monoclinic LaAg₅Zn₇ (C2, #5), (100) face, 9.1 Å film by r²SCAN => surface formation energy 1.05 J m⁻²
monoclinic TaV₂N (C2/m, #12), (001) face, 8.4 Å film by PBEsol => work function 3.71 eV